cubic RhFeReGe in F-43m, #216; HSE06 hybrid DFT; theoretical band gap: 0.0 eV
SiCl4 in I-43m, at 0.5 GPa; r²SCAN+D3(BJ); theoretical band gap: 6.3 eV
orthorhombic Ni<sub>6</sub>VTa in Pmm2, #25, (010) plane strained biaxially by +3.6%, remaining dimensions unchanged; r2SCAN meta-GGA; theoretical band gap: 0.0 eV
orthorhombic Al<sub>4</sub>SrBaTe<sub>4</sub>Se<sub>4</sub> in C222, #21; HSE06 hybrid DFT; theoretical band gap: 2.9 eV